When Ag₃Ga [Pm3̄m] (+1.6% biaxial strain in the (111) plane) is calculated with r²SCAN, the density of electronic states g(E) within roughly 0.2 eV on either side of the Fermi level is 0.305 states/eV per atom, the mean Fermi speed is 11.77 10⁵ m/s, the E(ε) − E(0) is 3.783 meV atom⁻¹ and the mean in-plane stress σ∥ (positive = tensile) is 1.955 GPa.
We ran GGA-PBEsol on Ti₆PdIn [Pm3̄] and found that its density of electronic states g(E) within roughly 0.2 eV on either side of the Fermi level is 1.273 states/eV per atom, its Hill shear modulus is 52.40 GPa, its Young's modulus (Voigt–Reuss–Hill average) is 138.8 GPa, its C11 is 223.5 GPa, its C12 is 86.47 GPa and its C44 is 43.75 GPa.
When TaMoAs2 [Imm2] (-1% biaxial strain in the (100) plane) is calculated with HSE, the density of electronic states g(E) within roughly 0.2 eV on either side of the Fermi level is 0.262 states/eV per atom and the mean Fermi speed is 6.002 10⁵ m/s.
We ran r2SCAN+rVV10 on Mn₂PdGe [P4/mmm] and found that its density of electronic states g(E) within roughly 0.2 eV on either side of the Fermi level is 0.494 states/eV per atom, its mean Fermi speed is 5.593 10⁵ m/s, its spin polarization P close to the Fermi level is -9.01 % and its highest spin magnetic moment among all atomic sites is 4.038 μ_B.
We ran HSE on LaZrPd2Sb2 [P-3m1] (remark: doubtful: the average over energy may be far from the value at the Fermi level itself, and can even change the other way) and found that its density of electronic states g(E) within roughly 0.2 eV on either side of the Fermi level is 0.371 states/eV per atom.
When HfTi₃Mo₂Pt₂ [I4mm] (+2.4% biaxial strain in the (110) plane) is calculated with r2SCAN+SOC, the density of electronic states g(E) within roughly 0.2 eV on either side of the Fermi level is 0.610 states/eV per atom.
When Hf2ZrTaN4 [Pmm2] is calculated with TM, the density of electronic states g(E) within roughly 0.2 eV on either side of the Fermi level is 0.346 states/eV per atom.
We ran MS-PBEl on Sc₂MnAuC [P4/mmm] (at 4 GPa) (remark: not the ground state) and found that its density of electronic states g(E) within roughly 0.2 eV on either side of the Fermi level is 0.449 states/eV per atom, its spin polarization P close to the Fermi level is 8.93 % and its highest spin magnetic moment among all atomic sites is 3.296 μ_B.
We ran GGA-PBEsol on HfSnSi2CGe3 [Cm] and found that its density of electronic states g(E) within roughly 0.2 eV on either side of the Fermi level is 0.250 states/eV per atom, its Hill shear modulus is 37.87 GPa, its Young's modulus (Voigt–Reuss–Hill average) is 98.14 GPa, its Poisson's ratio νH in the Hill approximation is 0.296, its polycrystalline longitudinal sound velocity is 4.600 km/s and its speed of sound (shear waves, polycrystal) is 2.477 km/s.
When NiAu₂Zn [Fm3̄m] is calculated with LAK, the density of electronic states g(E) within roughly 0.2 eV on either side of the Fermi level is 0.477 states/eV per atom and the mean Fermi speed is 7.530 10⁵ m/s.
When NbTiN₂ [Pmc2₁] is calculated with GGA-PBEsol, the density of electronic states g(E) within roughly 0.2 eV on either side of the Fermi level is 0.596 states/eV per atom, the Hill shear modulus is 186.6 GPa, the Young's modulus (Voigt–Reuss–Hill average) is 463.8 GPa, the Poisson's ratio νH in the Hill approximation is 0.243, the polycrystalline longitudinal sound velocity is 8.895 km/s and the speed of sound (shear waves, polycrystal) is 5.182 km/s.
We ran LDA on MgTi₂B₆ [P6/mmm] and found that its density of electronic states g(E) within roughly 0.2 eV on either side of the Fermi level is 0.197 states/eV per atom.
When Ta2NbWC3 [R3m] is calculated with SCAN, the density of electronic states g(E) within roughly 0.2 eV on either side of the Fermi level is 0.339 states/eV per atom.
When WAlSe₄ [Cmmm] is calculated with SCAN, the density of electronic states g(E) within roughly 0.2 eV on either side of the Fermi level is 0.637 states/eV per atom.
When CdAgZn [P-6m2] is calculated with LDA (VWN), the density of electronic states g(E) within roughly 0.2 eV on either side of the Fermi level is 0.241 states/eV per atom and the mean Fermi speed is 11.46 10⁵ m/s.
We ran MS1 on TiTa₂W [P4/mmm] (on the lattice of TiTa2Cr) and found that its density of electronic states g(E) within roughly 0.2 eV on either side of the Fermi level is 1.244 states/eV per atom and its mean Fermi speed is 4.265 10⁵ m/s.